Calculated properties

PBE gives Na2RuO3 (C2/m) a DOS within ~0.4 eV of E_F of 0.411 states/eV per atom, a spin polarization around the Fermi energy of -59.22 % and a highest spin moment of any atom of 1.422 μ_B. PBEsol predicts that Co4NiSi10 (Immm) has a DOS within ~0.4 eV of E_F of 0.294 states/eV per atom. PBEsol predicts that cubic Fe3O4 (biaxially strained by +1.6% in the (001) plane, cell otherwise fixed) has a DOS within ~0.4 eV of E_F of 0.461 states/eV per atom, a highest spin moment of any atom of 3.392 μ_B, a strain energy per atom of 6.386 meV atom⁻¹ and an average of the two in-plane principal stresses (tension taken as positive) of 6.073 GPa. Experimentally, unstrained Fe3O4 (Fd-3m) has an ordered moment of 3.7 μB (powder, for Fe, 298 K, B (octahedral) site, room temperature uncertain). PBE gives W2CrO9 (Cmmm) a DOS within ~0.4 eV of E_F of 0.406 states/eV per atom. PBEsol gives LiGaTaP3 (Ama2) (on the lattice of LiAlTaP3) a DOS within ~0.4 eV of E_F of 0.340 states/eV per atom. PBEsol predicts that TaNbCo4 (P-6m2) has a DOS within ~0.4 eV of E_F of 1.444 states/eV per atom, a spin polarization around the Fermi energy of -2.92 % and a highest spin moment of any atom of 0.166 μ_B. PBEsol gives In7AlN6Sb2 (Pm) a DOS within ~0.4 eV of E_F of 0.158 states/eV per atom. PBEsol predicts that HgLiTe (Pnma) has a DOS within ~0.4 eV of E_F of 0.289 states/eV per atom. rev-vdW-DF2 predicts that SnMoSe4 (P-3m1) has a DOS within ~0.4 eV of E_F of 0.277 states/eV per atom. PBEsol predicts that TiCo6Ge6 (P6/mmm) has a DOS within ~0.4 eV of E_F of 0.789 states/eV per atom. r2SCAN predicts that MnN (I-4m2) has a DOS within ~0.4 eV of E_F of 0.639 states/eV per atom and a highest spin moment of any atom of 2.658 μ_B. In experiments on MnN (θ, tetragonally distorted rocksalt, I4/mmm), the ordered moment is 3.3 μB (for Mn, 298 K, neutron powder diffraction). revTPSS gives V2O5 (Pmm2) a DOS within ~0.4 eV of E_F of 0.144 states/eV per atom.